CaIrIn4 in Pmma
functional: r²SCAN
current spin polarization (I_maj − I_min)/(I_maj + I_min): 0.00 %
smallest principal value of the plasma frequency tensor: 2.97 eV
ωp (maximum over directions): 4.30 eV
ρλ product: 30.2 10⁻¹⁶ Ω m²
best-axis ρλ product: 20.8 10⁻¹⁶ Ω m²
ρ0λ along the worst transport axis: 40.4 10⁻¹⁶ Ω m²

AlSe in R3m
functional: r²SCAN+rVV10
formation energy from the elements: -0.82 eV atom⁻¹

InGeTe₃ in R-3, #148
functional: r²SCAN+rVV10
D_calc: 5.95 g/cm^3
decomposition energy (negative if stable): -26 meV atom⁻¹
cohesive energy (E_coh): 3.11 eV atom⁻¹

ZnHPO₄·H₂O in P-1, #2, (001) surface
functional: r²SCAN+rVV10
ionization potential: 6.01 eV